Simulation summary

Q: What does RPBE//rev-vdW-DF2 give for CH3 adsorbed on Mo(110) precovered with 1.1 PhMe per nm² (in-plane cell area 1.75 nm²) (remark: the same calculation in rev-vdW-DF2 missed its lab check on clean surfaces)?
A: The surface binding energy of the adsorbate, E_b (negative if bound) is -1.99 eV.

Task: estimate the rev-vdW-DF2 result for N2O* on Cl-precovered Ru(0001), 5.9 Cl nm⁻² (in-plane cell area 1.02 nm²) (remark: this method missed its lab check on clean surfaces).
Answer: surface binding energy of the adsorbate, E_b (negative if bound) -0.71 eV

Q: What does r²SCAN+rVV10//rev-vdW-DF2 give for N2* on Cl-precovered Rh(111), 6.0 Cl nm⁻² (in-plane cell area 1.01 nm²) (remark: the same calculation in rev-vdW-DF2 missed its lab check on clean surfaces; the slab's lower magnetic state isn't used)?
A: The surface binding energy of the adsorbate, E_b (negative if bound) is -0.74 eV and the weakening of adsorption relative to the clean surface (positive if weaker) is 0.01 eV.

Q: What does r²SCAN+rVV10 give for Ti(NMe2)4 adsorbed on fluorinated bixbyite In2O3(111), with 3.4 bridging F per nm² (molecular adsorption, coverage 0.56 nm⁻²) (remark: not checked against measurements; a bond of the surface opens)?
A: The adsorption energy, negative when adsorption is favourable is -2.70 eV.

Task: estimate the RPBE-D3//r²SCAN+rVV10 result for RuCp2 adsorbed on GaN(10-10), with one F on each top Ga and one H on each top N (molecular adsorption, coverage 1.01 nm⁻²) (remark: not checked against measurements; the gap nearly closes, so it's sensitive to the cell and method).
Answer: adsorption energy, negative when adsorption is favourable -0.54 eV

Task: estimate the optB88-vdW//rev-vdW-DF2 result for CO adsorbed on Co/Si-terminated CoSi(100) precovered with 3.4 CO per nm² (in-plane cell area 1.17 nm²) (remark: the same calculation in rev-vdW-DF2 missed its lab check on clean surfaces).
Answer: surface binding energy of the adsorbate, E_b (negative if bound) -2.07 eV and weakening of adsorption relative to the clean surface (positive if weaker) -0.03 eV